formula; symmetry; functional; remark; ΔH_mix relative to Al2TiO5 (Cmcm) and Al2ZrO5 (Cmcm) [meV atom⁻¹]
Al4ZrTiO10; Amm2; AM05+U; doubtful: it includes the strain energy of another functional's geometry; 2.650